With PBEsol, we obtain for Li$_{2}$CdSnS$_{4}$ (I-42m, No. 121) (+1.5% biaxial strain in the (001) plane) (remark: without LO-TO splitting) a top zone-centre optical mode of 384 cm-1.

Calculations on ordered MgS$_{0.5}$Te$_{0.5}$ (R3m, No. 160) (+4.5% biaxial strain in the (0001) plane) with PBEsol (remark: without LO-TO splitting) yield a top zone-centre optical mode of 335 cm-1.

With MACE-MPA-0 (machine-learned potential), we obtain for Na$_{3}$Hg$_{2}$In$_{3}$Te$_{8}$ (P-4, No. 81) (remark: without LO-TO splitting) a top zone-centre optical mode of 178 cm-1.

Calculations on K2Na3H5 (C2/m) with HSE06 (remark: without LO-TO splitting) yield a top zone-centre optical mode of 926 cm-1.